Computed values

transition-state theory with Eckart tunneling on PW6B95-D3(BJ)//ωB97X-D3(BJ) predicts that the gas-phase protolysis IrCp(CO)2 + HCOOH → Ir(HCOO)(CO)2 + CpH (remark: the same calculation in ωB97M-V missed its lab check on rates; part of the path wasn't followed, so the barrier may be higher) has a log10 of the rate constant in cm³ molecule⁻¹ s⁻¹ (100 °C, high-pressure limit) of -28.5, a log10 of the rate constant in cm³ molecule⁻¹ s⁻¹ (200 °C, high-pressure limit) of -25.8, a log10 of the rate constant in cm³ molecule⁻¹ s⁻¹ (300 °C, high-pressure limit) of -23.9 and a log10 of the rate constant in cm³ molecule⁻¹ s⁻¹ (400 °C, high-pressure limit) of -22.5. transition-state theory with Eckart tunneling on PBE0-D3(BJ)//ωB97X-D3(BJ) predicts that IrCl₃ + CH₃ → IrCl₂ + CH₃Cl (abstraction, gas phase) (remark: not checked against measurements; overstated, as the saddle lies below the reactants; strong spin-orbit coupling is left out) has a log10 of the rate constant in cm³ molecule⁻¹ s⁻¹ (100 °C, high-pressure limit) of -13.8, a log10 of the rate constant in cm³ molecule⁻¹ s⁻¹ (200 °C, high-pressure limit) of -13.8, a log10 of the rate constant in cm³ molecule⁻¹ s⁻¹ (300 °C, high-pressure limit) of -13.7 and a log10 of the rate constant in cm³ molecule⁻¹ s⁻¹ (400 °C, high-pressure limit) of -13.7. transition-state theory with Eckart tunneling on ωB97M-V//ωB97X-D3(BJ) predicts that the gas-phase reaction MoCl5 + Si(CH3)(OSiH3)3 → Mo(CH3)Cl4 + SiCl(OSiH3)3 (second reactant: a molecular model of a methyl; surface modeled: a low-k organosilicate) (remark: not checked against measurements) has a log10 of the rate constant in cm³ molecule⁻¹ s⁻¹ (100 °C, high-pressure limit) of -36.6, a log10 of the rate constant in cm³ molecule⁻¹ s⁻¹ (200 °C, high-pressure limit) of -32.5, a log10 of the rate constant in cm³ molecule⁻¹ s⁻¹ (300 °C, high-pressure limit) of -29.7 and a log10 of the rate constant in cm³ molecule⁻¹ s⁻¹ (400 °C, high-pressure limit) of -27.8. transition-state theory with Eckart tunneling on ωB97M-V//ωB97X-D3(BJ) predicts that vapor-phase SiHCl insertion into a bond of SiH(CH₃)₃ producing CH₃Si(CH₃)₂SiH₂Cl (remark: this method missed its lab check on rates; overstated, as the saddle lies below the reactants; may be far slower at low pressure) has a log10 of the rate constant in cm³ molecule⁻¹ s⁻¹ (100 °C, high-pressure limit) of -13.4, a log10 of the rate constant in cm³ molecule⁻¹ s⁻¹ (200 °C, high-pressure limit) of -13.6, a log10 of the rate constant in cm³ molecule⁻¹ s⁻¹ (300 °C, high-pressure limit) of -13.7 and a log10 of the rate constant in cm³ molecule⁻¹ s⁻¹ (400 °C, high-pressure limit) of -13.7. transition-state theory with Eckart tunneling on ωB97M-V//ωB97X-D3(BJ) gives the gas-phase silylation Ru(C2H5)Cp(CO)2 + SiH4 → Ru(SiH3)Cp(CO)2 + C2H6 (remark: not checked against measurements; part of the path wasn't followed, so the barrier may be higher) a log10 of the rate constant in cm³ molecule⁻¹ s⁻¹ (100 °C, high-pressure limit) of -35.7, a log10 of the rate constant in cm³ molecule⁻¹ s⁻¹ (200 °C, high-pressure limit) of -30.9, a log10 of the rate constant in cm³ molecule⁻¹ s⁻¹ (300 °C, high-pressure limit) of -27.7 and a log10 of the rate constant in cm³ molecule⁻¹ s⁻¹ (400 °C, high-pressure limit) of -25.5. transition-state theory with Eckart tunneling on ωB97M-V//ωB97X-D3(BJ) predicts that the gas-phase reaction WF6 + Si(OH)(NH2)3 → W(OSi(NH2)3)F5 + HF (second reactant: a molecular model of a silanol on nitride; surface modeled: silicon nitride) (remark: not checked against measurements) has a log10 of the rate constant in cm³ molecule⁻¹ s⁻¹ (100 °C, high-pressure limit) of -21.3, a log10 of the rate constant in cm³ molecule⁻¹ s⁻¹ (200 °C, high-pressure limit) of -20.0, a log10 of the rate constant in cm³ molecule⁻¹ s⁻¹ (300 °C, high-pressure limit) of -19.2 and a log10 of the rate constant in cm³ molecule⁻¹ s⁻¹ (400 °C, high-pressure limit) of -18.6. transition-state theory with Eckart tunneling on r2SCAN-D4//ωB97X-D3(BJ) predicts that the gas-phase protolysis TiI4 + CH3CH(CH3)OH → Ti(CH3CH(CH3)O)I3 + HI (remark: the same calculation in ωB97M-V missed its lab check on rates) has a log10 of the rate constant in cm³ molecule⁻¹ s⁻¹ (100 °C, high-pressure limit) of -15.6, a log10 of the rate constant in cm³ molecule⁻¹ s⁻¹ (200 °C, high-pressure limit) of -15.5, a log10 of the rate constant in cm³ molecule⁻¹ s⁻¹ (300 °C, high-pressure limit) of -15.3 and a log10 of the rate constant in cm³ molecule⁻¹ s⁻¹ (400 °C, high-pressure limit) of -15.2. transition-state theory with Eckart tunneling on PBE0-D3(BJ)//ωB97X-D3(BJ) predicts that the gas-phase abstraction AlH(CH3)2 + CH3 → Al(CH3)2 + CH4 has a log10 of the rate constant in cm³ molecule⁻¹ s⁻¹ (100 °C, high-pressure limit) of -12.4, a log10 of the rate constant in cm³ molecule⁻¹ s⁻¹ (200 °C, high-pressure limit) of -12.5, a log10 of the rate constant in cm³ molecule⁻¹ s⁻¹ (300 °C, high-pressure limit) of -12.6 and a log10 of the rate constant in cm³ molecule⁻¹ s⁻¹ (400 °C, high-pressure limit) of -12.6. transition-state theory with Eckart tunneling on r2SCAN-D4//ωB97X-D3(BJ) gives the gas-phase reaction Si(OCH3)3(CH2CH2CH3) + Si(OH)2(OSiH3)2 → Si(OCH3)2(CH2CH2CH3)(OSi(OH)(OSiH3)2) + CH3OH (second reactant: a molecular model of a geminal silanol; surface modeled: silica) (remark: not checked against measurements) a log10 of the rate constant in cm³ molecule⁻¹ s⁻¹ (100 °C, high-pressure limit) of -26.3, a log10 of the rate constant in cm³ molecule⁻¹ s⁻¹ (200 °C, high-pressure limit) of -24.7, a log10 of the rate constant in cm³ molecule⁻¹ s⁻¹ (300 °C, high-pressure limit) of -23.5 and a log10 of the rate constant in cm³ molecule⁻¹ s⁻¹ (400 °C, high-pressure limit) of -22.7. transition-state theory with Eckart tunneling on ωB97M-V//ωB97X-D3(BJ) gives the gas-phase ligand-exchange reaction TiF₄ + BCl₃ → TiClF₃ + BCl₂F (remark: not checked against measurements; part of the path wasn't followed, so the barrier may be higher) a log10 of the rate constant in cm³ molecule⁻¹ s⁻¹ (100 °C, high-pressure limit) of -16.0, a log10 of the rate constant in cm³ molecule⁻¹ s⁻¹ (200 °C, high-pressure limit) of -15.5, a log10 of the rate constant in cm³ molecule⁻¹ s⁻¹ (300 °C, high-pressure limit) of -15.1 and a log10 of the rate constant in cm³ molecule⁻¹ s⁻¹ (400 °C, high-pressure limit) of -14.8. transition-state theory with Eckart tunneling on PBE0-D3(BJ)//ωB97X-D3(BJ) predicts that the gas-phase reaction MoO2Br2 + Si(OH)(OSiH3)3 → MoO(OSi(OSiH3)3)(OH)Br2 (second reactant: a molecular model of a lone silanol; surface modeled: silica) (remark: not checked against measurements) has a log10 of the rate constant in cm³ molecule⁻¹ s⁻¹ (100 °C, high-pressure limit) of -24.8, a log10 of the rate constant in cm³ molecule⁻¹ s⁻¹ (200 °C, high-pressure limit) of -23.4, a log10 of the rate constant in cm³ molecule⁻¹ s⁻¹ (300 °C, high-pressure limit) of -22.5 and a log10 of the rate constant in cm³ molecule⁻¹ s⁻¹ (400 °C, high-pressure limit) of -21.7. transition-state theory with Eckart tunneling on r2SCAN-D4//ωB97X-D3(BJ) gives the gas-phase ligand-exchange reaction TiI₄ + TiCl₄ → TiClI₃ + TiCl₃I (remark: not checked against measurements) a log10 of the rate constant in cm³ molecule⁻¹ s⁻¹ (100 °C, high-pressure limit) of -18.5, a log10 of the rate constant in cm³ molecule⁻¹ s⁻¹ (200 °C, high-pressure limit) of -17.8, a log10 of the rate constant in cm³ molecule⁻¹ s⁻¹ (300 °C, high-pressure limit) of -17.3 and a log10 of the rate constant in cm³ molecule⁻¹ s⁻¹ (400 °C, high-pressure limit) of -16.9. transition-state theory with Eckart tunneling on PW6B95-D3(BJ)//ωB97X-D3(BJ) predicts that the gas-phase reaction MoOCl4 + SiH(OSiH3)3 → MoH(O)Cl3 + SiCl(OSiH3)3 (second reactant: a molecular model of a hydride; surface modeled: silica) (remark: not checked against measurements; part of the path wasn't followed, so the barrier may be higher) has a log10 of the rate constant in cm³ molecule⁻¹ s⁻¹ (100 °C, high-pressure limit) of -23.4, a log10 of the rate constant in cm³ molecule⁻¹ s⁻¹ (200 °C, high-pressure limit) of -21.8, a log10 of the rate constant in cm³ molecule⁻¹ s⁻¹ (300 °C, high-pressure limit) of -20.8 and a log10 of the rate constant in cm³ molecule⁻¹ s⁻¹ (400 °C, high-pressure limit) of -20.0. transition-state theory with Eckart tunneling on r2SCAN-D4//ωB97X-D3(BJ) gives the gas-phase silylation Hf(N(CH3)2)4 + SiH4 → Hf(N(CH3)2)3(SiH3) + HN(CH3)2 (remark: not checked against measurements) a log10 of the rate constant in cm³ molecule⁻¹ s⁻¹ (100 °C, high-pressure limit) of -26.0, a log10 of the rate constant in cm³ molecule⁻¹ s⁻¹ (200 °C, high-pressure limit) of -23.2, a log10 of the rate constant in cm³ molecule⁻¹ s⁻¹ (300 °C, high-pressure limit) of -21.4 and a log10 of the rate constant in cm³ molecule⁻¹ s⁻¹ (400 °C, high-pressure limit) of -20.0. transition-state theory with Eckart tunneling on PBE0-D3(BJ)//ωB97X-D3(BJ) predicts that the gas-phase oxidative addition Ru(chd)(CO)2 + SiH2Cl2 → Ru(SiH2Cl)(chd)Cl(CO)2 (chd: 1,3-cyclohexadiene) (remark: the same calculation in ωB97M-V missed its lab check on rates; part of the path wasn't followed, so the barrier may be higher; overstated, as the saddle lies below the reactants; may be far slower at low pressure) has a log10 of the rate constant in cm³ molecule⁻¹ s⁻¹ (100 °C, high-pressure limit) of -14.0, a log10 of the rate constant in cm³ molecule⁻¹ s⁻¹ (200 °C, high-pressure limit) of -14.4, a log10 of the rate constant in cm³ molecule⁻¹ s⁻¹ (300 °C, high-pressure limit) of -14.7 and a log10 of the rate constant in cm³ molecule⁻¹ s⁻¹ (400 °C, high-pressure limit) of -14.8. transition-state theory with Eckart tunneling on r2SCAN-D4//ωB97X-D3(BJ) predicts that the gas-phase protolysis SiF4 + HI → SiF3I + HF (remark: the same calculation in ωB97M-V missed its lab check on rates) has a log10 of the rate constant in cm³ molecule⁻¹ s⁻¹ (100 °C, high-pressure limit) of -35.2, a log10 of the rate constant in cm³ molecule⁻¹ s⁻¹ (200 °C, high-pressure limit) of -30.3, a log10 of the rate constant in cm³ molecule⁻¹ s⁻¹ (300 °C, high-pressure limit) of -27.1 and a log10 of the rate constant in cm³ molecule⁻¹ s⁻¹ (400 °C, high-pressure limit) of -24.9. transition-state theory with Eckart tunneling on ωB97M-V//ωB97X-D3(BJ) gives the gas-phase protolysis MoH2Cp2 + N2H4 → MoH2(NH2NH)Cp + CpH (remark: this method missed its lab check on rates) a log10 of the rate constant in cm³ molecule⁻¹ s⁻¹ (100 °C, high-pressure limit) of -37.0, a log10 of the rate constant in cm³ molecule⁻¹ s⁻¹ (200 °C, high-pressure limit) of -32.3, a log10 of the rate constant in cm³ molecule⁻¹ s⁻¹ (300 °C, high-pressure limit) of -29.1 and a log10 of the rate constant in cm³ molecule⁻¹ s⁻¹ (400 °C, high-pressure limit) of -26.9. transition-state theory with Eckart tunneling on PBE0-D3(BJ)//ωB97X-D3(BJ) predicts that the reaction SiHCl₃(g) + Si₂H₆(g) → SiH₃SiHCl₂(g) + SiH₃Cl(g) (remark: not checked against measurements) has a log10 of the rate constant in cm³ molecule⁻¹ s⁻¹ (100 °C, high-pressure limit) of -46.0, a log10 of the rate constant in cm³ molecule⁻¹ s⁻¹ (200 °C, high-pressure limit) of -39.3, a log10 of the rate constant in cm³ molecule⁻¹ s⁻¹ (300 °C, high-pressure limit) of -34.9 and a log10 of the rate constant in cm³ molecule⁻¹ s⁻¹ (400 °C, high-pressure limit) of -31.8. transition-state theory with Eckart tunneling on CCSD(T)//ωB97X-D3(BJ) predicts that the gas-phase protolysis Zn(CH3)2 + CH3OH → Zn(CH3O)(CH3) + CH4 (remark: the same calculation in ωB97M-V missed its lab check on rates; its basis overbinds saddles with such heavy atoms, so the barrier is probably too low) has a log10 of the rate constant in cm³ molecule⁻¹ s⁻¹ (100 °C, high-pressure limit) of -21.4, a log10 of the rate constant in cm³ molecule⁻¹ s⁻¹ (200 °C, high-pressure limit) of -19.8, a log10 of the rate constant in cm³ molecule⁻¹ s⁻¹ (300 °C, high-pressure limit) of -18.6 and a log10 of the rate constant in cm³ molecule⁻¹ s⁻¹ (400 °C, high-pressure limit) of -17.7. transition-state theory with Eckart tunneling on r2SCAN-D4//ωB97X-D3(BJ) (ωB97X-V for some structures) gives the gas-phase ligand-exchange reaction WF₆ + AlI₃ → WF₅I + AlFI₂ (remark: not checked against measurements; part of the path wasn't followed, so the barrier may be higher) a log10 of the rate constant in cm³ molecule⁻¹ s⁻¹ (100 °C, high-pressure limit) of -17.9, a log10 of the rate constant in cm³ molecule⁻¹ s⁻¹ (200 °C, high-pressure limit) of -17.2, a log10 of the rate constant in cm³ molecule⁻¹ s⁻¹ (300 °C, high-pressure limit) of -16.7 and a log10 of the rate constant in cm³ molecule⁻¹ s⁻¹ (400 °C, high-pressure limit) of -16.3. transition-state theory with Eckart tunneling on PBE0-D3(BJ)//ωB97X-D3(BJ) gives the gas-phase reaction Ru(chd)(CO)2 + SiH3NHSiH3 → RuH(N(SiH3)2)(chd)(CO)2 (second reactant: a molecular model of an imide bridge; surface modeled: silicon nitride; chd: 1,3-cyclohexadiene) (remark: not checked against measurements; part of the path wasn't followed, so the barrier may be higher) a log10 of the rate constant in cm³ molecule⁻¹ s⁻¹ (100 °C, high-pressure limit) of -24.9, a log10 of the rate constant in cm³ molecule⁻¹ s⁻¹ (200 °C, high-pressure limit) of -23.1, a log10 of the rate constant in cm³ molecule⁻¹ s⁻¹ (300 °C, high-pressure limit) of -21.9 and a log10 of the rate constant in cm³ molecule⁻¹ s⁻¹ (400 °C, high-pressure limit) of -21.0. transition-state theory with Eckart tunneling on PW6B95-D3(BJ)//ωB97X-D3(BJ) predicts that the gas-phase oxidative addition Pt(CH3)2(cod) + SiH4 → PtH(SiH3)(CH3)2(cod) (cod: 1,5-cyclooctadiene) (remark: the same calculation in ωB97M-V missed its lab check on rates; may be far slower at low pressure) has a log10 of the rate constant in cm³ molecule⁻¹ s⁻¹ (100 °C, high-pressure limit) of -23.2, a log10 of the rate constant in cm³ molecule⁻¹ s⁻¹ (200 °C, high-pressure limit) of -21.3, a log10 of the rate constant in cm³ molecule⁻¹ s⁻¹ (300 °C, high-pressure limit) of -19.9 and a log10 of the rate constant in cm³ molecule⁻¹ s⁻¹ (400 °C, high-pressure limit) of -19.0. transition-state theory with Eckart tunneling on PBE0-D3(BJ)//ωB97X-D3(BJ) gives the gas-phase ligand-exchange reaction WCl₆ + SiH₂Cl₂ → WHCl₅ + SiHCl₃ (remark: not checked against measurements) a log10 of the rate constant in cm³ molecule⁻¹ s⁻¹ (100 °C, high-pressure limit) of -27.4, a log10 of the rate constant in cm³ molecule⁻¹ s⁻¹ (200 °C, high-pressure limit) of -24.7, a log10 of the rate constant in cm³ molecule⁻¹ s⁻¹ (300 °C, high-pressure limit) of -23.0 and a log10 of the rate constant in cm³ molecule⁻¹ s⁻¹ (400 °C, high-pressure limit) of -21.7. transition-state theory with Eckart tunneling on r2SCAN-D4//ωB97X-D3(BJ) gives the gas-phase protolysis MoCp(CO)2(NO) + HCOOH → Mo(HCOO)(CO)2(NO) + CpH (remark: the same calculation in ωB97M-V missed its lab check on rates) a log10 of the rate constant in cm³ molecule⁻¹ s⁻¹ (100 °C, high-pressure limit) of -29.3, a log10 of the rate constant in cm³ molecule⁻¹ s⁻¹ (200 °C, high-pressure limit) of -26.3, a log10 of the rate constant in cm³ molecule⁻¹ s⁻¹ (300 °C, high-pressure limit) of -24.3 and a log10 of the rate constant in cm³ molecule⁻¹ s⁻¹ (400 °C, high-pressure limit) of -22.9. transition-state theory with Eckart tunneling on PBE0-D3(BJ)//ωB97X-D3(BJ) predicts that the addition reaction RuOF₄ + H₂O → Ru(OH)₂F₄ in the gas phase (remark: not checked against measurements; spin-contaminated; needs a change of spin, so may be far slower; may be far slower at low pressure) has a log10 of the rate constant in cm³ molecule⁻¹ s⁻¹ (100 °C, triplet path, high-pressure limit) of -25.5, a log10 of the rate constant in cm³ molecule⁻¹ s⁻¹ (200 °C, triplet path, high-pressure limit) of -22.7, a log10 of the rate constant in cm³ molecule⁻¹ s⁻¹ (300 °C, triplet path, high-pressure limit) of -20.8 and a log10 of the rate constant in cm³ molecule⁻¹ s⁻¹ (400 °C, triplet path, high-pressure limit) of -19.5. transition-state theory with Eckart tunneling on ωB97M-V//ωB97X-D3(BJ) gives MoO₂F₂ + N₂H₄ → MoO₂(NH₂NH)F + HF (gas-phase protonolysis) (remark: this method missed its lab check on rates) a log10 of the rate constant in cm³ molecule⁻¹ s⁻¹ (100 °C, high-pressure limit) of -16.4, a log10 of the rate constant in cm³ molecule⁻¹ s⁻¹ (200 °C, high-pressure limit) of -16.0, a log10 of the rate constant in cm³ molecule⁻¹ s⁻¹ (300 °C, high-pressure limit) of -15.7 and a log10 of the rate constant in cm³ molecule⁻¹ s⁻¹ (400 °C, high-pressure limit) of -15.5. transition-state theory with Eckart tunneling on PBE0-D3(BJ)//ωB97X-D3(BJ) gives the gas-phase protolysis Si(CH3)3(N(CH3)2) + HCl → SiCl(CH3)3 + HN(CH3)2 (remark: the same calculation in ωB97M-V missed its lab check on rates; overstated, as the saddle lies below the reactants) a log10 of the rate constant in cm³ molecule⁻¹ s⁻¹ (100 °C, high-pressure limit) of -15.8, a log10 of the rate constant in cm³ molecule⁻¹ s⁻¹ (200 °C, high-pressure limit) of -15.5, a log10 of the rate constant in cm³ molecule⁻¹ s⁻¹ (300 °C, high-pressure limit) of -15.3 and a log10 of the rate constant in cm³ molecule⁻¹ s⁻¹ (400 °C, high-pressure limit) of -15.1. transition-state theory with Eckart tunneling on ωB97M-V//ωB97X-D3(BJ) predicts that the gas-phase ligand exchange RuCp2 + AlCl3 → RuCpCl + AlCpCl2 (remark: not checked against measurements; in ωB97M-V at 300 °C it's limited by the products' separation, so only an upper bound) has a log10 of the rate constant in cm³ molecule⁻¹ s⁻¹ (100 °C, high-pressure limit) of -40.3, a log10 of the rate constant in cm³ molecule⁻¹ s⁻¹ (200 °C, high-pressure limit) of -33.0, a log10 of the rate constant in cm³ molecule⁻¹ s⁻¹ (300 °C, high-pressure limit) of -28.3 and a log10 of the rate constant in cm³ molecule⁻¹ s⁻¹ (400 °C, high-pressure limit) of -24.9. transition-state theory with Eckart tunneling on ωB97M-V//ωB97X-D3(BJ) predicts that the gas-phase oxygen transfer RhCl(CO) + N2O → RhOCl(CO) + N2 (remark: this method missed its lab check on rates) has a log10 of the rate constant in cm³ molecule⁻¹ s⁻¹ (100 °C, high-pressure limit) of -25.8, a log10 of the rate constant in cm³ molecule⁻¹ s⁻¹ (200 °C, high-pressure limit) of -23.0, a log10 of the rate constant in cm³ molecule⁻¹ s⁻¹ (300 °C, high-pressure limit) of -21.1 and a log10 of the rate constant in cm³ molecule⁻¹ s⁻¹ (400 °C, high-pressure limit) of -19.8. transition-state theory with Eckart tunneling on ωB97M-V//ωB97X-D3(BJ) gives the addition reaction WO₂Cl₂ + SiH₂Cl₂ → WO(SiH₂ClO)Cl₃ in the gas phase (remark: not checked against measurements; may be far slower at low pressure) a log10 of the rate constant in cm³ molecule⁻¹ s⁻¹ (100 °C, high-pressure limit) of -22.1, a log10 of the rate constant in cm³ molecule⁻¹ s⁻¹ (200 °C, high-pressure limit) of -20.7, a log10 of the rate constant in cm³ molecule⁻¹ s⁻¹ (300 °C, high-pressure limit) of -19.7 and a log10 of the rate constant in cm³ molecule⁻¹ s⁻¹ (400 °C, high-pressure limit) of -19.0. transition-state theory with Eckart tunneling on PBE0-D3(BJ)//ωB97X-D3(BJ) predicts that BBr₃ + SiCl₃ → BBr₂ + SiBrCl₃ (abstraction, gas phase) has a log10 of the rate constant in cm³ molecule⁻¹ s⁻¹ (100 °C, high-pressure limit) of -20.5, a log10 of the rate constant in cm³ molecule⁻¹ s⁻¹ (200 °C, high-pressure limit) of -19.4, a log10 of the rate constant in cm³ molecule⁻¹ s⁻¹ (300 °C, high-pressure limit) of -18.6 and a log10 of the rate constant in cm³ molecule⁻¹ s⁻¹ (400 °C, high-pressure limit) of -18.1. transition-state theory with Eckart tunneling on PW6B95-D3(BJ)//ωB97X-D3(BJ) predicts that the reaction ScCl₃(g) + SiH₄(g) → Sc(SiH₃)Cl₂(g) + HCl(g) (remark: not checked against measurements; in ωB97M-V at 300 °C it's limited by the products' separation, so only an upper bound) has a log10 of the rate constant in cm³ molecule⁻¹ s⁻¹ (100 °C, high-pressure limit) of -38.8, a log10 of the rate constant in cm³ molecule⁻¹ s⁻¹ (200 °C, high-pressure limit) of -32.3, a log10 of the rate constant in cm³ molecule⁻¹ s⁻¹ (300 °C, high-pressure limit) of -28.0 and a log10 of the rate constant in cm³ molecule⁻¹ s⁻¹ (400 °C, high-pressure limit) of -25.1.